Formula & Space group & System & Method & Result \\
\hline
Ta$_{2}$Si & I4/mcm, tetragonal & Ta 4f7/2 XPS peak & HSE06 & XPS binding energy referenced to E$_{F}$ 22.35 eV \\
CuAl2-type Mn$_{2}$B & - & B 1s XPS peak, reference: ZrB2, in space group 191 & r2SCAN & XPS binding energy referenced to E$_{F}$ 187.68 eV; chemical shift of the core level -0.22 eV; core-level binding energy shift due to initial-state effects 0.05 eV; relaxation contribution to the binding energy shift -0.27 eV \\
Y2TaPd9 & P4/mmm & Ta 4f core level, reference: tantalum, in space group 229 & r2SCAN & XPS binding energy referenced to E$_{F}$ 24.10 eV; chemical shift of the core level 2.50 eV; core-level binding energy shift due to initial-state effects 2.49 eV; relaxation contribution to the binding energy shift 0.01 eV \\
RuSn$_{2}$ & I4/mcm, tetragonal & Ru 3d XPS peak, reference: ruthenium, in space group 194 & r2SCAN & XPS binding energy referenced to E$_{F}$ 278.92 eV; chemical shift of the core level -1.08 eV; core-level binding energy shift due to initial-state effects -1.14 eV; relaxation contribution to the binding energy shift 0.06 eV \\
LuAgSi & P$\bar{6}$2m, hexagonal & Lu 4d5/2 XPS peak & HSE06 & XPS binding energy referenced to E$_{F}$ 190.45 eV \\
B19 MoIr & - & Mo 3d XPS peak, reference: molybdenum, in space group 229 & r2SCAN & XPS binding energy referenced to E$_{F}$ 227.55 eV; chemical shift of the core level -0.35 eV; core-level binding energy shift due to initial-state effects -0.22 eV; relaxation contribution to the binding energy shift -0.13 eV \\
ThCr2Si2-type BaCo$_{2}$As$_{2}$ & I4/mmm, tetragonal & As 3d XPS peak, reference: arsenic, in space group 166 & r2SCAN & XPS binding energy referenced to E$_{F}$ 40.53 eV; chemical shift of the core level -1.17 eV; core-level binding energy shift due to initial-state effects -1.02 eV; relaxation contribution to the binding energy shift -0.15 eV \\
SrFeGa$_{3}$ & Pm$\bar{3}$m, cubic & Sr 3d XPS peak, reference: strontium, in space group 225 & r2SCAN & XPS binding energy referenced to E$_{F}$ 133.21 eV; chemical shift of the core level -0.99 eV; core-level binding energy shift due to initial-state effects -0.94 eV; relaxation contribution to the binding energy shift -0.06 eV \\
gupeiite (Fe$_{3}$Si) & - & Fe 2p XPS peak, reference: LaFePO, in space group 129 & r2SCAN & XPS binding energy referenced to E$_{F}$ 707.06 eV; chemical shift of the core level 0.26 eV; core-level binding energy shift due to initial-state effects 0.12 eV; relaxation contribution to the binding energy shift 0.14 eV \\
cubic perovskite SrRuO$_{3}$ & - & Ru 3d5/2 XPS peak & HSE06 & XPS binding energy referenced to E$_{F}$ 279.12 eV \\
Li$_{2}$Hg$_{8}$In$_{3}$ & Cmmm, orthorhombic & Hg 4f XPS peak, reference: mercury, in space group 166 & r2SCAN & XPS binding energy referenced to E$_{F}$ 100.05 eV; chemical shift of the core level 0.15 eV; core-level binding energy shift due to initial-state effects 0.17 eV; relaxation contribution to the binding energy shift -0.02 eV \\
La6Au2Al & Immm & Al 2p core level, reference: aluminium, in space group 225 & r2SCAN & XPS binding energy referenced to E$_{F}$ 71.76 eV; chemical shift of the core level -0.94 eV; core-level binding energy shift due to initial-state effects -0.78 eV; relaxation contribution to the binding energy shift -0.16 eV \\